vdW-DF2 run on TiZn₂Ga in P4/mmm, No. 123 (remark: without LO-TO splitting) finished: ω_max(Γ) = 226 cm^-1
PBEsol run on SrNiF₆ in R3̄m, No. 166, at 16 GPa (remark: without LO-TO splitting) finished: ω_max(Γ) = 690 cm^-1